gaseous RuHF3⁺, doublet, cation of: trifluorohydridoruthenium by r2SCAN-D4//ωB97X-D3(BJ) => electronic energy of the quartet relative to the doublet 0.28 eV
gas-phase ion-pair formation e⁻ + SiMeI3 → SiI3⁻ + CH3⁺ + e⁻ by PBE0-D3(BJ)//ωB97X-D3(BJ) (remark: not checked against measurements) => 0 K thermochemical threshold energy 10.36 eV
α-cristobalite SiO2(101) slab bearing 4.9 single silanols (≡Si-OH) per square nanometer of surface, band of the bend of CH bonded to two C and Hf (mixed with the rock of CH3 bonded to N; the 2nd highest in wavenumber of 5 such; 2 modes per cell) at the reacting site before the step O-Hf(C5H5)(NMe2)2* → O-HfH(C5H5)(NMe2)* + MeN=CH2 (earlier: HfCp(NMe2)3 binds at O-H and loses NMe2 as HNMe2), in-plane cell area of 1.6 nm² by DFT (PBEsol) (remark: such values missed their lab check in r2SCAN+rVV10) => mean harmonic wavenumber weighted by IR intensity 1056 cm^-1
oxygen vacancy in amorphous Ga–Zn–O (Ga:Zn = 1:1), 162-atom supercell, sample 3 by DD-PBE0 (remark: a learned potential made the glass; not checked against measurements) => Em (long-range, from the deepest site), q = +2 1.68 eV
appearance of Si⁺ from gas-phase SiH under electron impact (co-products: H + 2 e⁻) by CCSD(T)//ωB97X-D3(BJ) (remark: not checked against measurements) => 0 K thermochemical threshold energy 11.16 eV
the reaction CH3CCH* → CH3CC* + H* on Ni-terminated δ-Ni2Si(100) (axes b < a < c) by r2SCAN+rVV10//rev-vdW-DF2 (remark: the same calculation in rev-vdW-DF2 missed its lab check) => forward activation barrier from the adsorbed reactant 1.04 eV, apparent activation barrier, referenced to the gas-phase reactant -1.20 eV
a-InZnO (In:Zn = 1:5), Zn atom (with a share of the trapped electrons; neighbours O at 1.91, 1.97 and 2.32 Å; nearest metal Zn at 2.48 Å; 4.25 Å from the defect) at interstitial H (charge -1; as a hydroxyl; nearest metals Zn at 2.4 Å, Zn at 2.5 Å, In at 2.6 Å, Zn at 2.7 Å and In at 2.9 Å) by HSE06 ΔSCF on r2SCAN geometries (remark: not checked against measurements; a learned potential made the glass; it may ionize in a larger cell; metals trap two of the electrons, and in HSE06 such forms are almost never as stable as charge +1; without the cell's charged background, about 0.2 eV higher per unit of positive charge) => ΔEB(Zn 2p) with respect to the pristine-film Zn average -0.27 eV
polar orthorhombic (Pca21) HfO2 with Mn on 6.25% of the cation sites and compensating vacancies on 3.12% of the O sites, fully relaxed, one Hf30Mn2O62 special quasirandom structure (SQS), single-domain, x_1 along the long axis and x_3 along P, with P referenced to fluorite by DFT-LDA (remark: not checked against measurements) => d33 -2.1 pm/V, d31 -1.3 pm/V, d32 -2.2 pm/V, d15 -1.6 pm/V, d24 7.4 pm/V, effective piezoelectric coefficient d33,f of a clamped film along c -3.34 pm/V
benzene adsorbed on TiN(111), with a full layer of O in the places of the next N, undissociated, 1.08 molecules/nm² by r2SCAN+rVV10 (remark: an idealized termination) => energy cost of deforming the surface to its adsorbed geometry 0.01 eV, adsorbate deformation energy 0.00 eV, E_int between the deformed adsorbate and surface -0.54 eV, ΔEc,nl on adsorption (nonlocal dispersion term) -0.38 eV
gaseous TiBr⁻, triplet, anion of: titanium monobromide by B2GP-PLYP-D3(BJ)//ωB97X-D3(BJ) (remark: the singlet is spin-contaminated, so the true gap is probably about twice this) => singlet–triplet splitting ΔEST (singlet minus triplet, no ZPE) 0.53 eV
gas-phase reaction GaH2I → GaHI + H by CCSD(T)//PBE0-D3(BJ) (remark: not checked against measurements) => DH_298 (bond dissociation enthalpy) 326.1 kJ/mol
the reaction Cu(acac)2* → Cu(CH3C(O)CHC(CH2)O)(acac)* + H* on Al-terminated θ-CuAl2(001) precovered with 2.7 C2H5 per nm², 1.83 nm² cell, acac: acetylacetonate by harmonic transition-state theory on optB88-vdW//rev-vdW-DF2 (remark: the same calculation in rev-vdW-DF2 missed its lab check on clean surfaces' barriers; the surface itself rearranges; a bond is so stretched that an adsorbate may be little more than its pieces; it may split as it lands; may be too fast, as any rise to the separated fragments isn't counted) => log10 of the forward rate constant in s⁻¹ at 200 °C 5.2, log10 of the forward rate constant in s⁻¹ at 300 °C 6.6, log10 of the forward rate constant in s⁻¹ at 400 °C 7.5
gas-phase dissociative ionization e⁻ + mmp → Me2CO + CH2OMe⁺ + 2 e⁻, parent molecule: 1-methoxy-2-methyl-2-propoxyl radical by r2SCAN-D4//ωB97X-D3(BJ) (remark: not checked against measurements) => 0 K thermochemical threshold energy 7.20 eV
asymmetric grain boundary in MnP-type NiSi with boundary planes (-1 0 1) and (0 0 -1) and a misorientation angle of 47° by DFT (PBEsol) (remark: not checked against measurements; may depend on the cell's size) => interfacial energy of the grain boundary 0.76 J/m^2
one added water molecule (whole or as two hydroxyls) in amorphous In-Ga-Zn oxide (In:Ga:Zn = 2:1:1), at a site beside a void where it rests at charge 0 as two hydroxyls, with O bonded to Zn at 1.97 Å, Zn at 2.04 Å, Ga at 2.08 Å, and O bonded to Zn at 2.01 Å, In at 2.23 Å, In at 2.35 Å by HISS (remark: a learned potential made the glass; not checked against measurements, and a related check on crystals missed; one site in one model; includes a lasting rearrangement of the glass) => energy of the dissociated state (two OH groups) relative to the molecular state -1.12 eV
a-InGaO (In:Ga = 1:1), O atom (bonded to 3 In and 1 Ga; to 2 In and 1 Ga without the defect; 2.48 Å from the defect) at an O vacancy (charge +2; the missing O was bonded to 2 In and 1 Ga; nearest metals In at 2.1 Å, Ga at 2.5 Å, In at 2.6 Å, In at 3.2 Å and In at 3.3 Å) by LAK on r2SCAN geometries (remark: such values missed their lab check; a learned potential made the glass; includes a lasting rearrangement of the glass) => ¹⁷O quadrupolar coupling constant C_Q 3.40 MHz
elementary step CH2OH* → CHOH* + H* over the silicon-terminated (021) facet of C49-phase TiSi2 (axis convention a < c < b) by r2SCAN+rVV10//rev-vdW-DF2 (remark: the same calculation in rev-vdW-DF2 missed its lab check) => forward activation barrier from the adsorbed reactant 1.11 eV
4H-SiC, C(Si)-F(C), 4H polytype, charge state -1, point group Cs by RPBE at r2SCAN's lattice => mean C–C distance (defect C to 3 neighbours) 1.598 angstrom, F–Si bond length at the defect 1.638 angstrom
a-Si3N4 with 4.3 NH2/nm² and 4.3 NH/nm², reaction N-H* + Ru(EtCp)2 → N-Ru(EtCp)* + EtCpH (Ru(EtCp)2 = bis(ethylcyclopentadienyl)ruthenium) at a full inhibitor layer of butyltrihydroxysilane (bound by Si(nBu)(OH)3 + NH2* → SiC4H11O3* + NH3; 3.4 per nm²), 1.16 nm² supercell, gas pressure 10 Pa by transition-state theory on rev-vdW-DF2//r2SCAN+rVV10 (remark: not checked against measurements; from a constrained structure, not a true saddle; its edge-sharing tetrahedra may be unusually reactive; one patch of a glass that a learned potential made; the slab has a lower form; with estimated vibrations) => common logarithm of the forward reaction rate coefficient (per second, from the adsorbed state) at 250 °C -49.4
gas-phase dissociative ionization e⁻ + InCl2(NEt2) → InCl2⁺ + NEt2 + 2 e⁻ by r2SCAN-D4//ωB97X-D3(BJ) (remark: not checked against measurements) => 0 K thermochemical threshold energy 10.33 eV
Al(hfac) adsorbed on Ru(0001), hfac: hexafluoroacetylacetonate by rev-vdW-DF2 => q_Bader(ads) -0.29 e, Δφ on adsorption at 1.59 nm² per adsorbate -0.05 eV, highest-frequency harmonic mode of the adsorbate 3052 cm^-1
InMe3 adsorbed on fluorinated rutile TiO2(110), with 5.2 terminal F and 5.2 bridging F per nm², coverage 0.87 per nm², reacted: split into InCH3 (on F and O) and C2H6 (unbound), 2 In-C bonds opened and 1 C-C bond formed by HSE06-D3//r2SCAN+rVV10 (remark: not checked against measurements; depends on the slab's thickness; the surface is metastable, as it has a lower form; other products may be lower) => reactive adsorption energy from the gas (negative if exothermic) -2.99 eV
gaseous GaFBr, name: bromofluorogallium by PBE0-D3(BJ)//ωB97X-D3(BJ) (remark: not checked against measurements) => first vertical ionization energy 9.55 eV, adiabatic ionisation energy 8.47 eV, electron affinity at the fixed neutral geometry 2.38 eV, AEA 2.94 eV, negative-ion vertical detachment energy 3.42 eV
COOH on the mixed aluminum/iridium-terminated IrAl (110) surface by r2SCAN+rVV10//rev-vdW-DF2 (remark: the same calculation in rev-vdW-DF2 missed its lab check) => formation energy referenced to gas-phase H2O, CH4 and H2 0.91 eV